First-principles data

Mn4NiSb4 (P63/mmc)
functional: r2SCAN
largest atomic moment: 3.92 μB
magnetisation: 0.98 T
size of the spin polarisation at Fermi level: 10 %
lead of parallel spins over the best other order: 80 meV per magnetic atom

CuZnGeO4 (C2221)
functional: HSE06
remark: the magnetic order is undecided
largest atomic moment: 0.76 μB
magnetisation: 0.16 T
lead of parallel spins over the best other order: 0.0 meV per magnetic atom

ordered RuSb$_{0.25}$As$_{0.75}$ (Pm)
functional: r2SCAN
largest atomic moment: 0.35 μB
magnetisation: 0.00 T
size of the spin polarisation at Fermi level: 20 %
lead of parallel spins over the best other order: -12 meV per magnetic atom

La$_3$ThW$_6$O$_{24}$ (P1)
functional: HSE06
largest atomic moment: 0.33 μB
magnetisation: 0.02 T